First-principles data

KY2CuS4 in Cmcm, As substituting for S (next to 4 Y), 1 in 16 by PET-OMat-S (machine-learned potential) → substitution energy E_sub 2.34 eV